Formula  System  Method  Remark  Gibbs energy barrier at 25 °C (largest rise from the reactants or any minimum reached first) [kJ/mol]
HBr attack on a WO2(OH)-OWO2OH cluster representing WO3 with W–O bond rupture in aqueous medium  +3 explicit H2O, 1 M etchant in already associated form, alternative to the lowest route found, entering ligand binds the metal first  PBE0-D3(BJ)/SMD//B3LYP-D4  this method missed its lab check; the metal has fewer neighbors than in many solids, so may react far more easily than its film; the metal may hold too few waters; ωB97M-V's barriers on metals are below measured ones; forms with a further bridge, which can be much lower, were left out  56.6